First-principles data

hexagonal Mn3SbO8 [No. 186] by r2SCAN+U → electric field gradient V_zz at Mn 2.53 ×10²¹ V/m², quadrupole asymmetry parameter for manganese 0.67, modulus of the manganese nuclear quadrupole coupling e²Qq/h 20.2 MHz, highest Mn NQR frequency 5.65 MHz, electric field gradient V_zz at Sb -4.96 ×10²¹ V/m², quadrupole asymmetry parameter for antimony 0.00
tetragonal Ti-Ni-Rh-In compound TiNiRhIn [No. 119] by DFT (r2SCAN) → calculated bandgap energy 0.00 eV
tetragonal Zr-Ti-V compound ZrTi2V [No. 123] by DFT (r2SCAN) → imaginary part of the dielectric constant due to interband transitions at 3 eV 19, imaginary part of the dielectric constant due to interband transitions at 5 eV 7.4
hexagonal W-Al compound WAl5 [No. 182] by DFT (r2SCAN) → elastic modulus c11 273 GPa, elastic modulus c12 71.7 GPa, elastic modulus c13 64.8 GPa, elastic modulus c33 314 GPa, elastic modulus c44 119 GPa
Cs2Mn3Cl8 [C2/m] by r2SCAN+U+rVV10 → E_above_hull 65 meV atom⁻¹, density 3.03 g cm⁻³
tetragonal Nb-Mo-Mn compound Nb4MoMn5 [No. 123] by DFT (r2SCAN) → plasma frequency ω_p 3.97 eV, square root of the mean-square Fermi velocity 3.96 ×10⁵ m/s, electrical resistivity times electron MFP 13.8 ×10⁻¹⁶ Ω m², plasma frequency along the direction where it is lowest 2.95 eV, maximum Drude plasma frequency 4.39 eV, ρλ along the most favorable axis 11.5 ×10⁻¹⁶ Ω m²
monoclinic Ba-Sr-Ca compound Ba2SrCa6 [No. 12] by DFT (r2SCAN) → mean Bader basin volume V_Bader of Ba 47.6 Å³, mean Bader basin volume V_Bader of Sr 43.7 Å³, mean Bader basin volume V_Bader of Ca 48.3 Å³
monoclinic (H3O)K(HSO4)2 [No. 14] by DFT (r2SCAN) → conduction-band effective mass 0.57 m₀